crystal, symmetry, system, functional, remark, result
orthorhombic TeO₂, Fdd2, "O_Te–Te_O double antisite, charge: 0", r2SCAN, "ends as another defect, in which an exchanged atom lies far from the site that it was given", energy to exchange two nearby atoms 5.89 eV
rock-salt VN, Fm3̄m, isolated Bi impurity, r2SCAN, it replaces V; with a chemical potential of -1.42 eV for the replaced atom, heat of solution from its element 6.77 eV
La5Al4Br4, I4/mcm, "(001) surface, ending in half a plane of Br over Br", r2SCAN+rVV10, -, surface energy 0.3 J/m²
monoclinic CsGaTe₂ (110) surface, C2/c, "outermost layer GaTe₂, subsurface CsTe, from the bulk band edges", HSE06, -, ionization potential 5.0 eV
α-Li₅AlO₄, -, "vacant oxygen site (VO), 8c site (0.23, 0.24, 0.75)", HSE06, further charges may be stable, transition level above valence band (+2/+1) 2.61 eV; transition level below conduction band (+2/+1) 4.01 eV; transition level above valence band (+1/0) 3.61 eV; transition level below conduction band (+1/0) 3.02 eV
LaTa3O9, C2/m, "Mg on La's site, in the growth that favours it most", r2SCAN with HSE06 band edges, further charges may be stable, formation energy with Fermi level in mid gap 1.86 eV
cubic ordered Cd₀.₇₅Zn₀.₂₅Se, P4̄3m, interstitial selenium (Seᵢ), HSE06, -, transition level above valence band (+1/0) 0.39 eV; transition level below conduction band (+1/0) 1.31 eV
monoclinic SrSeO₃, P2₁/m, interstitial hydrogen atom (Hᵢ), HSE06, -, transition level above valence band (+1/-1) 3.22 eV; transition level below conduction band (+1/-1) 1.93 eV
monoclinic ZrSe₃ (101̄) surface, P2₁/m, "outermost layer Se, subsurface 2 Se, from the bulk band edges", HSE06, -, electron affinity 4.5 eV
Zn₀.₆₃₃Mg₀.₃₆₇O, P6₃mc, disordered solid solution, r2SCAN, -, mean nearest neighbour distances (Zn–O) 1.98 Å; mean nearest neighbour distances (Mg–O) 1.97 Å
Sr3Al2P4, C2/c, "P on Al's site, in the growth that favours it most", r2SCAN with HSE06 band edges, further charges may be stable, formation energy with Fermi level at valence band top (charge +2) -0.20 eV; formation energy with Fermi level at valence band top (charge +1) 0.63 eV; formation energy with Fermi level at valence band top (charge 0) 1.38 eV; formation energy with Fermi level at valence band top (charge -1) 3.08 eV; formation energy with Fermi level at valence band top (charge -2) 4.62 eV
triclinic Tl₄Ta₂S₁₁ (001) surface, P1̄, "outermost layer Tl, subsurface S", r2SCAN+rVV10, -, surface energy 0.3 J/m²
rhombohedral Sc₂O₃ (0001) surface, R3̄c, "outermost layer Sc, subsurface 3 O", r2SCAN, -, outer atoms move out from slab middle (Sc) -0.48 Å
orthorhombic Ca₂Nb₂O₇ (010) surface, Cmc2₁, "outermost layer O, subsurface Ca and O", r2SCAN, -, outer atoms move out from slab middle (O) -0.06 Å
monoclinic Ag₂HgSnSeS₃, Cm, "vacant selenium site (VSe), under the most favorable growth conditions for the defect", r2SCAN+rVV10 with HSE06 band edges, further charges may be stable, formation energy with Fermi level in mid gap 1.19 eV
Cs3Re3S4I4, Fm-3m, "neutral I vacancy, site 24e at 0.29 0 0, I-rich", r2SCAN+rVV10, -, unrelaxed formation energy 2.47 eV; change of net moment 1 μB
cubic BAs, -, hydrogen–silicon complex (Hᵢ–Si_B), HSE06, -, binding energy (positive if they attract) (Si_B(+1) + H_i(-1) → Si_B–H_i(0)) 1.15 eV
orthorhombic Ca₂SiSe₄, Pnma, "cobalt substituting for calcium (CoCa), site 4a: 0 0 0", r2SCAN+rVV10 with HSE06 band edges, -, zero phonon line (hole capture at charge -1) 2.38 eV; relaxation energy (hole capture at charge -1) 0.23 eV; mean phonon energy (hole capture at charge -1) 35 meV; lower bound on the Huang Rhys factor (hole capture at charge -1) 6.6; classical barrier to nonradiative capture (hole capture at charge -1) 5.10 eV; emission peak if radiative (hole capture at charge -1) 2.16 eV
monoclinic ordered CuAlTe₁.₅Se₀.₅, C2, interstitial hydrogen atom (Hᵢ), r2SCAN+rVV10 with HSE06 band edges, -, zero phonon line (electron capture at charge +1) 1.30 eV; relaxation energy (electron capture at charge +1) 1.28 eV
orthorhombic Mg₂AsN₃ (010) surface, Cmc2₁, "outermost layer N, subsurface Mg₂As", r2SCAN, -, surface energy 1.5 J/m²
CdZn3O4, Pmn21, "(100) surface, ending in CdZnO2 over O and, on the other side, ending in O over 2 Zn", r2SCAN, -, mean surface energy 1.07 J/m²; mean tensile surface stress averaged over directions -0.5 N/m
bixbyite In₂O₃, -, hydrogen–carbon complex (Hᵢ–C_O), PBE0, the host may rearrange around C_O–H_i(+3), transition level above valence band (+3/+1) 2.63 eV
rhombohedral SrTiO₃, R3̄c, nitrogen substituting for oxygen (NO), r2SCAN with HSE06 band edges, "further charges may be stable; By its imaginary polar vibration the perfect crystal would distort at 0 K, and these numbers are for the undistorted form", unpaired electrons (charge +3) 2; unpaired electrons (charge +2) 1; unpaired electrons (charge -1) 0.00
tetragonal ScNi₂P₂ (103) surface, I4/mmm, "outermost layer Ni, subsurface P", r2SCAN, -, surface energy 1.1 J/m²